Computed values

PBEsol on rescaled r²SCAN geometries run on TiSi2 (Fddd), free-standing 1.24 nm thick (010) film, with a the shortest axis and c the longest, 18 atomic layers, both faces Si-terminated and cut 0.72 Å above the next Ti layer, with 4.9 H atoms/nm² adsorbed in an ordered layer on the top face, 300 K, current along [10-1] (remark: not checked against measurements) finished: ballistic electrical conductance per unit transverse length = 6.24 G₀/nm, ballistic conductance per unit area = 0.393 ×10¹⁵ S/m², ballistic conductance per unit area normalised by its bulk value = 0.671, ratio of electrical conductivity to that of the bulk for a common constant relaxation time = 0.400, fraction of the adsorbate-free film's ballistic conductance along the same lattice direction = 0.852
LDA run on bilayer of H-WSTe (S-W-Te from the bottom) on H-WSTe (Te-W-S from the bottom) sliding from AbA BcB to AbA CaC stacking, stacking listed bottom to top, anions in uppercase (remark: not checked against measurements) finished: in-plane lattice parameter a constrained to the monolayer value = 3.300 Å, change in the electrostatic potential jump, upper minus lower vacuum = 225.9 mV, 2D ferroelectric polarization (half the magnitude of the out-of-plane dipole change per area on switching) = 1.000 pC/m, energy barrier for interlayer sliding = 20.85 meV per unit cell, activation energy per unit area for layer sliding = 2.211 meV Å⁻², maximum interlayer shear stress = 593 MPa
HSE06 on r²SCAN geometries run on amorphous phase of In-Ga-Zn-O with 1:1:4 cation stoichiometry, O atom (bonded to 1 In and 2 Zn; to 1 In and 3 Zn without the defect; 1.87 Å from the defect) at an O vacancy (charge +2; the missing O was bonded to 1 In and 3 Zn; nearest metals Zn at 1.8 Å, Zn at 2.0 Å, Zn at 2.2 Å, In at 2.4 Å and Ga at 3.5 Å) (remark: such values missed their lab check; a learned potential made the glass) finished: ¹⁷O quadrupolar coupling constant C_Q = 5.78 MHz
r2SCAN run on Ru substituting for Ti at the coincidence interface of C54 TiSi2(001) with Si-terminated 3C-SiC(111), in place of Ti, 1.2 Å from the interface plane, 0.59 nm² per solute atom, 3:7 surface-cell supercell match, 10.7° in-plane twist, strain of 1.6% and 1% applied to SiC, a < b < c (remark: not checked against measurements; an idealized interface, with no sites tried inside the SiC) finished: segregation energy from substitutional solution in the TiSi2 bulk (negative when the solute is bound) = -0.90 eV